* Al3YO6 (Pmc21, orthorhombic): DFT (r2SCAN) net magnetization 0.00 μ_B/atom
* RhSbTeO6 (P-1, triclinic): r²SCAN+rVV10 mass density 6.89 g cm⁻³, E_compound − E_competing phases 33 meV/atom, cohesion energy 4.39 eV/atom
* TaCu3O4 (I-42m, tetragonal): DFT (r2SCAN) atomic volume 12.4 A^3/atom
* Bi2CuAlS5 (Cmc21): r²SCAN+rVV10 E_compound − E_competing phases 34 meV/atom, cohesion energy 3.80 eV/atom